First-principles data

Task: estimate the rev-vdW-DF2//r²SCAN+rVV10 result for aniline adsorbed on fluorinated monoclinic HfO2(001), with 7.6 bridging F per nm² (0.95 intact molecules per nm²) (remark: not checked against measurements; one of several forms of this termination; the surface is metastable, as it has a lower form).
Answer: adsorption energy (negative if bound) -1.40 eV